Calculated properties

Crystal; Space group; Functional; Conduction-band effective mass [m_0]; experimental value
Ag₇PSe₆ argyrodite; -; r²SCAN; 0.19; -
germanium (Ge); P4₂/mnm; r²SCAN; 0.20; Ge (Fd-3m): electron mass = 0.082 m_e (light electrons (smaller of two masses))
iron(II) niobate (FeNb₂O₆); P4₂/mnm; r2SCAN+U; 1.80; -
K₂FeMo₂O₈·2H₂O; P1̄; r2SCAN+U; 6.50; -
Ra₂GdNpO₆; Fm3̄m; r²SCAN; 26.00; -
CsAgSnBr₆; P312; r2SCAN+rVV10; 1.50; -
K8Sb2Po; Immm; r2SCAN+rVV10; 0.19; -
Na₂MnHfTe₄; P2/m; r2SCAN+rVV10; 0.41; -
C₆H₁₃ClN₂; Cmc2₁; r2SCAN+rVV10; 1.40; -
Ba₂Fe₂P₂N; C2/m; r²SCAN; 1.30; -
Cs2EuI2Cl2; I4/mmm; r2SCAN+rVV10; 0.66; -
ZnV₂O₂F₈; P1̄; r2SCAN+rVV10; 17.00; -
NdErSe3; Cmcm; r2SCAN+rVV10; 0.55; -
La(OH)₂Cl; Pnma; r²SCAN; 3.00; -
BaBOF₃; P2₁/c; r²SCAN; 0.55; -
Sb₂Te₂S; R3̄m; HSE06 with spin–orbit coupling; 0.07; -
TlBiMn₂O₆; R3; r2SCAN+U; 0.99; -
K₆MnF₈; Fm3̄m; r2SCAN+U; 0.63; -
Li₂MnV(PO₄)₂(OH)₂; P1̄; r2SCAN+U; 34.00; -
NaCoS₂; P3̄m1; r²SCAN; 0.72; -
ammonium dithiocarbamate (NH₄CH₂NS₂); Pca2₁; r2SCAN+rVV10; 1.80; -
Cs₂TiO₂S; Cmcm; r²SCAN; 1.20; -
Ca5As3H; P63/mcm; r²SCAN; 1.20; -
Ba₂SrSc₂O₆; I4/mmm; r²SCAN; 1.40; -
Cs₂LiAl₃F₁₂; R3̄m; r²SCAN; 0.51; -
InGeF₃; P2₁; r2SCAN+rVV10; 0.53; -
U₂H₂IBr₃; P3m1; r2SCAN+rVV10; 1.70; -
C15H15NO3; P21; r2SCAN+rVV10; 15.00; -
LiCrF4; P21/c; r2SCAN+U; 3.00; -
Mn(C₃H₆O)₂(SCN)₂; P1̄; r2SCAN+rVV10; 5.40; -
C3H3O3N2Br; P21/m; r2SCAN+rVV10; 6.00; -
Ba2RhRuO6; C2/m; r²SCAN; 7.90; -